Simulation summary

Q: What does SevenNet-l3i5 (machine-learned potential) give for Li6AsO5Cl (F-43m) (+0.75% isotropic strain within the (001) plane)?
A: The total energy per atom referenced to zero strain is 0.378 meV/atom and the mean in-plane normal stress in the tension-positive convention is 0.673 GPa.

Q: What does PET-OMAD-S (machine-learned potential) give for 3C-aluminium nitride (-1.6% isotropic strain within the (110) plane)?
A: The total energy per atom referenced to zero strain is 7.365 meV/atom and the mean in-plane normal stress in the tension-positive convention is -7.056 GPa.

Task: estimate the EAM (force field) result for C15 ZrFe2 (Fd-3m) (-2.25% uniaxial strain along [110]).
Answer: total energy per atom referenced to zero strain 6.006 meV/atom and axial stress under uniaxial loading (tensile positive) -6.270 GPa

Q: What does PBE give for Na3Cl2Br (I4/mmm) (+1% biaxial strain in the (110) plane)?
A: The total energy per atom referenced to zero strain is 0.422 meV/atom and the mean in-plane normal stress in the tension-positive convention is 0.452 GPa.

Q: What does PET-MAD-S 1.6 (machine-learned potential) give for In3PAsSb (Cm) (+1.5% isotropic strain within the (001) plane)?
A: The total energy per atom referenced to zero strain is 3.369 meV/atom and the mean in-plane normal stress in the tension-positive convention is 1.199 GPa.

Task: estimate the MACE-MPA-0 (machine-learned potential) result for NbTiZr2C2Si2 (Pmm2) (-0.8% isotropic strain within the (010) plane).
Answer: total energy per atom referenced to zero strain 1.373 meV/atom and mean in-plane normal stress in the tension-positive convention -1.819 GPa

Q: What does r2SCAN give for perovskite potassium magnesium hydride (+0.75% isotropic strain within the (001) plane)?
A: The total energy per atom referenced to zero strain is 0.256 meV/atom and the mean in-plane normal stress in the tension-positive convention is 0.598 GPa.

Task: estimate the PBEsol result for Li4Cl3Br (C2/m) (-2.4% isotropic strain within the (010) plane).
Answer: total energy per atom referenced to zero strain 4.971 meV/atom and mean in-plane normal stress in the tension-positive convention -1.865 GPa

Task: estimate the PBEsol result for AlGa2As3 (Imm2) (+0.8% isotropic strain within the (001) plane).
Answer: total energy per atom referenced to zero strain 0.989 meV/atom and mean in-plane normal stress in the tension-positive convention 0.879 GPa

Q: What does Vashishta (force field) give for SiO2 (silicon dioxide) (P212121) (-0.75% isotropic strain within the (100) plane)?
A: The total energy per atom referenced to zero strain is 0.366 meV/atom and the mean in-plane normal stress in the tension-positive convention is -0.561 GPa.

Task: estimate the PBEsol result for Mg3Zn2O5 (C2/m) (+3% uniaxial strain along [001], other dimensions held).
Answer: total energy per atom referenced to zero strain 8.124 meV/atom and axial stress under uniaxial loading (tensile positive) 9.411 GPa

Task: estimate the SevenNet-0 (machine-learned potential) result for La2NiZnS6 (R-3) (+2% biaxial strain in the (0001) plane).
Answer: total energy per atom referenced to zero strain 5.229 meV/atom and mean in-plane normal stress in the tension-positive convention 2.124 GPa